Calculated properties

* ordered Ga0.75Al0.25N (space group R-3m, rhombohedral): rVV10 electron effective mass m* 0.25 m_e
* WAl2NbCo8 (space group P3m1, trigonal): PET-OMat-S (machine-learned potential) formation energy per atom -0.16 eV/atom
* ordered Hg0.5Zn0.5Te (space group P63mc, hexagonal): WC volume 31.1 Å^3/atom
* AlSbO2Se2 (space group Cmmm, orthorhombic): PET-OMat-S (machine-learned potential) lowest zone-center optical phonon frequency (negative if imaginary) -118.3 cm⁻¹
* HfZr2SnO8 (space group I-4, tetragonal): MACE-MPA-0+D3(BJ) (machine-learned potential) (remark: without LO-TO splitting) highest-frequency Γ mode without LO–TO splitting 700 cm⁻¹
* SnNbGe2 (space group P-4m2, tetragonal): GGA-PBE (remark: without LO-TO splitting) highest-frequency Γ mode without LO–TO splitting 262 cm⁻¹
* WMoS4 (space group P-6m2), +3.6% uniaxial strain along [0001]: optB88-vdW E_strained − E_unstrained 3.091 meV atom⁻¹, uniaxial normal stress (compression negative) 1.324 GPa
* TaW2ReSe8 (space group Pmm2, orthorhombic): rSCAN (remark: doubtful: it includes the strain energy of another functional's geometry) formation energy per atom -0.58 eV/atom